First-principles data

HSE06 hybrid DFT gives a complex of a P-for-Si substitution and a C-for-N substitution in sinoite (Si₂N₂O) (charge -1, spin 1/2, about C1 symmetry, nucleus: P with 1 C at 1.71 Å, 1 O at 1.74 Å and 2 N at 1.74 to 1.86 Å, part of the defect and with the most spin) (remark: this charge is never the stable one; the isotropic part lacks core polarization) a principal ³¹P hyperfine value (smallest in size) of 3018 MHz, a principal ³¹P hyperfine value (middle in size) of 3060 MHz and a principal ³¹P hyperfine value (largest in size) of 3430 MHz. HSE06 hybrid DFT gives a complex of a P-on-In antisite defect and a Mg-for-In substitution in zinc-blende InP (charge 0, spin 1/2, about C1 symmetry, nucleus: P with 3 P at 2.23 to 2.27 Å, part of the defect, 2.64 Å from the atom with the most spin) (remark: the isotropic part lacks core polarization) a principal ³¹P hyperfine value (smallest in size) of 2100 MHz, a principal ³¹P hyperfine value (middle in size) of 2104 MHz and a principal ³¹P hyperfine value (largest in size) of 2215 MHz.